BN (space group F-43m, cubic), Cu-for-B substitution, net spin 3 μB at charge +1 and 2 μB at charge 0; HISS (remark: such values missed their lab check); lattice relaxation energy in charge state +1, starting from the relaxed structure of charge state 0: 0.40 eV; Huang–Rhys factor S for relaxation in charge state +1 from the geometry of charge state 0: 4.5; ħΩ (charge +1, +1/0 configuration coordinate): 69 meV; lattice relaxation energy in charge state 0, starting from the relaxed structure of charge state +1: 0.42 eV; Huang–Rhys factor S for relaxation in charge state 0 from the geometry of charge state +1: 4.6; ħΩ (charge 0, +1/0 configuration coordinate): 72 meV
2H-molybdenum disulfide (space group P6_3/mmc), Nb(Mo)–N(S) pair, 2H polytype, at the measured lattice, charge -1, Cs symmetry, local vibrational mode: the 2nd highest of 4; HSE06; harmonic frequency ω: 580 cm⁻¹
surface reaction HCHO(ads) → HCO(ads) + H(ads) on Ru(0001) precovered with 1.9 ethylcyclopentadienyl groups per nm², supercell area of 1.59 nm²; optB88-vdW//rev-vdW-DF2 (remark: the same calculation in rev-vdW-DF2 missed its lab check on clean surfaces' barriers; an adsorbed state may be short-lived); reverse E_a relative to isolated adsorbed products: 0.43 eV
(Sr, Ta)-codoped t-ZrO2 (P42/nmc) with dopants on 6.25% and 12.5% of cation sites, respectively, stress-free, Zr26Ta4Sr2O64 SQS supercell, one configuration; GGA-PBEsol (remark: not checked against measurements; the tetragonal cell is distorted, and is tetragonal only on average); short lattice constant of the pseudocubic cell: 5.089 Å; intermediate pseudo-cubic cell parameter: 5.112 Å; longest pseudocubic lattice parameter: 5.300 Å
gas-phase ion-pair formation e⁻ + TaCl3(NMe2) → TaCl3⁻ + NMe2⁺ (rearranged) + e⁻; ωB97M-V//ωB97X-D3(BJ) (remark: not checked against measurements; a ground state's spin is unsure); E_th (thermochemical, 0 K): 8.18 eV
RuSi (ruthenium monosilicide) (space group Pm-3m), point defect W(Si); r²SCAN; partial charge on tungsten from Bader analysis: 1.05 e; W site moment, m(W): 0 Bohr magnetons; relaxation volume: 7.6 Å^3; minimum W-Ru distance: 2.56 Å; minimum W-Si distance: 2.93 Å
diamond (carbon), point defect Zr(C), charge +1, spin 1/2, about Cs symmetry, nucleus: C with 4 C at 1.51 to 1.55 Å, 2.25 Å from the atom with the most spin, mean of 2 alike; r²SCAN on HSE06 geometries; spin-up minus spin-down electron count in the atom's Voronoi cell: 0.014 electrons
Co (space group Fm-3m), interstitial Ar, ferromagnetic, under 1 bar of Ar, if no compound forms; RPBE (remark: not checked against measurements; the small cell strains the interstitial, raising its energy); base-10 logarithm of the solid solubility of argon at 100 °C in atoms per matrix atom: -152.0; base-10 logarithm of the solid solubility of argon at 400 °C in atoms per matrix atom: -86.6; base-10 logarithm of the solid solubility of argon at 800 °C in atoms per matrix atom: -56.2